| compound | system | functional | remark | result |
|---|---|---|---|---|
| amorphous HfO₂ with 6.7 OH/nm² | reaction acetone → C3H5O* + H* (as an enolate), 1.19 nm² supercell, gas pressure 10 Pa | transition-state theory on r2SCAN+rVV10 | this method missed its lab check on sticking probabilities; one patch of a glass that a learned potential made; with estimated vibrations | log10 of the pre-exponential factor for the reaction from the adsorbed state in s⁻¹ at 250 °C 11.2; log10 of the forward rate constant from the adsorbed state (s⁻¹) at 250 °C 4.7 |
| amorphous SiO₂ with 4.1 OH/nm² | reaction O-[C3H9Si]* + Cu(hfac)2 → O-Cu(hfac)* + [C3H9Si]hfac (Cu(hfac)2 = bis(hexafluoroacetylacetonato)copper) at a full inhibitor layer of (dimethylamino)trimethylsilane (bound by SiMe3(NMe2) + H* → SiC3H9* + C2H7N; 2.8 per nm²), 1.45 nm² supercell, gas pressure 10 Pa | transition-state theory on rev-vdW-DF2//r2SCAN+rVV10 | not checked against measurements; crowded by its periodic images; one patch of a glass that a learned potential made; the slab has a lower form; with estimated vibrations | log10 of the net rate per site in s⁻¹ at 150 °C, for this reaction in the absence of competing ones -26.7; log10 of the net rate per site in s⁻¹ at 250 °C, for this reaction in the absence of competing ones -22.2; log10 of the net rate per site in s⁻¹ at 350 °C, for this reaction in the absence of competing ones -19.1 |
| bare W(110) | reaction [C4H7O]* + Mo(cht)(CO)3 → [C4H7O]Mo(cht)(CO)2* + CO (Mo(cht)(CO)3 = tricarbonyl(cycloheptatriene)molybdenum) at a full inhibitor layer of butanal (bound by butanal → C4H7O* + ½ H2; 4.0 per nm²), 1.48 nm² cell | r2SCAN+rVV10 | a spectator ligand has slipped on or left its metal; an unconfirmed saddle | Mo–O distance of the forming or breaking bond in the activated complex 2.22 angstrom; Mo–C distance of the forming or breaking bond in the activated complex 2.53 angstrom |
| TiN(100) (clean surface) | reaction 2 C8H17S* → C16H34S* + S* at a full inhibitor layer of 1-octanethiol (bound by OctSH → C8H17S* + ½ H2; 5.6 per nm²), in-plane cell area 1.78 nm² | r2SCAN+rVV10 | this method missed its lab check on layers' densities and losses; a higher saddle may lie on the way | activation barrier 1.98 eV |
| bare Ru(0001) | bis(ethylcyclopentadienyl)ruthenium adsorbed on a full inhibitor layer of FC6H4NH2 (bound by FC6H4NH2 → C6H5NF* + ½ H2; 2.5 per nm²), 1.57 nm² cell | transition-state theory on rev-vdW-DF2//r2SCAN+rVV10 | not checked against measurements; with estimated vibrations | Arrhenius activation energy of molecular desorption at 250 °C 0.64 eV; log10(k_des/s⁻¹) for molecular desorption at 150 °C 10.6; log10(k_des/s⁻¹) for molecular desorption at 250 °C 12.1; log10(k_des/s⁻¹) for molecular desorption at 350 °C 13.1 |